compound, system, theory, remark, D(0 K) [eV]
the gas-phase dissociation Mo(iPr)Cl5⁻ → Mo(iPr)Cl4 + Cl⁻, -, ωB97M-V//ωB97X-D3(BJ), not checked against measurements, 2.02
the gas-phase dissociation SiCl2(NEtMe)⁺ → SiCl2 + NEtMe⁺ (rearranged), -, ωB97M-V//ωB97X-D3(BJ), not checked against measurements, 0.79
gas-phase dissociation Hacac⁺ → CH3CCHC(O)CH3 + OH⁺, parent molecule: acetylacetone (enol), ωB97M-V//ωB97X-D3(BJ), not checked against measurements, 9.48
gas-phase dissociation Sc(MeCp)⁺ → Sc⁺ + MeCp, -, ωB97M-V//ωB97X-D3(BJ), not checked against measurements, 4.52
gas-phase elimination of an atomic bromine anion from RhOBr⁻ to leave RhO, -, ωB97M-V//ωB97X-D3(BJ), not checked against measurements, 2.48
gas-phase dissociation Hf(CF3)Cl3⁺ (rearranged) → Hf(CF3)Cl2⁺ (rearranged) + Cl, -, ωB97M-V//ωB97X-D3(BJ), not checked against measurements, 1.19
unimolecular decomposition InO₂⁻ → O + InO⁻ in vacuum, -, ωB97M-V//ωB97X-D3(BJ), not checked against measurements, 3.68
gas-phase dissociation CF3CH=CF2⁻ → CF2=CH + CF3⁻, "parent molecule: 1,1,3,3,3-pentafluoropropene", ωB97M-V//ωB97X-D3(BJ), not checked against measurements, 3.03